| formula | space group | method | result | expt. |
|---|---|---|---|---|
| GaTaO4 | C2/m | r²SCANh | theoretical least direct gap 5.92 eV; density 7.06 g/cm³; energy above competing phases 12 meV/atom | - |
| CsLaF4 | P4/mmm | r²SCANh | theoretical least direct gap 7.71 eV; density 4.90 g/cm³; energy above competing phases 24 meV/atom | - |
| RbAlTe2 | I4/mcm | DFT (PBE) | theoretical least direct gap 1.92 eV | - |
| monoclinic VPS₃ | #12 | r²SCAN+rVV10 | theoretical least direct gap 1.94 eV | - |
| hexagonal ScNb₃O₆ | #182 | r2SCAN meta-GGA | theoretical least direct gap 1.36 eV | - |
| RbScF4 | P4/mbm | HSE06 hybrid DFT | theoretical least direct gap 8.72 eV | - |
| orthorhombic SnClF | #62 | HSE06 hybrid DFT | theoretical least direct gap 4.31 eV | - |
| orthorhombic K₃Sn₅Cl₃F₁₀ | #63 | HSE06 hybrid DFT | theoretical least direct gap 4.01 eV | - |
| tetragonal Zn₂AlSbN₄ | #82 | r²SCANh | theoretical least direct gap 2.29 eV; density 5.76 g/cm³; energy above competing phases 30 meV/atom | - |
| orthorhombic LiAsO₃ | #70 | r²SCANh | theoretical least direct gap 5.28 eV; density 4.58 g/cm³ | LiAsO3 (C2/c): density 3.66 g/cm³ (single crystal, pycnometry) |
| tetragonal AgBi(SeO₄)₂ | #82 | HSE06 hybrid DFT | theoretical least direct gap 3.99 eV; theoretical band gap with spin-orbit coupling 2.91 eV; density 6.43 g/cm³; energy above competing phases 21 meV/atom | - |
| orthorhombic Li₂CrO₄ | #63 | HSE06 hybrid DFT | theoretical least direct gap 3.88 eV | - |
| LuZnON | P4/nmm | HSE06 hybrid DFT | theoretical least direct gap 1.80 eV; density 8.84 g/cm³ | - |
| rhombohedral SrPbSe₂ | #166 | r²SCANh | theoretical least direct gap 2.32 eV; density 6.22 g/cm³ | - |
| monoclinic Cs₂RuH₅ | #8 | HSE06 hybrid DFT | theoretical least direct gap 2.48 eV | - |
| orthorhombic Ra₂Sn | #62 | HSE06 hybrid DFT | theoretical least direct gap 0.24 eV | - |
| hexagonal RbVCl₃ | #194 | DFT (PBE) | theoretical least direct gap 1.65 eV | - |
| cubic RbCaAlF₆ | #216 | HSE06 hybrid DFT | theoretical least direct gap 9.59 eV | - |
| Lu2CdSnO6 | Cm | r²SCANh | theoretical least direct gap 3.47 eV; density 8.71 g/cm³ | - |
| orthorhombic Ag₂AlBS₄ | #17 | HSE06 hybrid DFT | theoretical least direct gap 3.33 eV | - |
| tetragonal Sr₂ZnMoO₆ | - | HSE06 hybrid DFT | theoretical least direct gap 3.79 eV | - |
| rhombohedral RbLuO₂ | #166 | HSE06 hybrid DFT | theoretical least direct gap 5.11 eV; density 7.41 g/cm³ | density 7.6 g/cm³ |
| Cs3MnO4 | P21/m | r²SCAN+U | theoretical least direct gap 2.38 eV | - |
| Rb2AlS2I | Cccm | HSEsol | theoretical least direct gap 4.54 eV; density 3.32 g/cm³; energy above competing phases 52 meV/atom | - |
| rhombohedral Fe₃Nb₃SbTe₃ | #160 | HSE06 hybrid DFT | theoretical least direct gap 0.98 eV | - |
| monoclinic TaSiCl₈ | #6 | HSE06 hybrid DFT | theoretical least direct gap 2.31 eV | - |
| orthorhombic BaCu₂O₄ | #69 | r2SCAN meta-GGA | theoretical least direct gap 1.43 eV | - |
| trigonal MnNbI₆ | #149 | r²SCAN+U+rVV10 | theoretical least direct gap 0.21 eV | - |
| rhombohedral Ca₃PbHfO₆ | #167 | HSE06 hybrid DFT | theoretical least direct gap 3.59 eV | - |
| ZnCN2 | I-42d | r²SCANh | theoretical least direct gap 4.37 eV; density 5.77 g/cm³; energy above competing phases 378 meV/atom | - |
| orthorhombic NaAg₂SbS₄ | #23 | HSE06 hybrid DFT | theoretical least direct gap 1.38 eV | - |
| tetragonal Na₃Nb(O₂)₄ | #121 | HSE06 hybrid DFT | theoretical least direct gap 4.58 eV | - |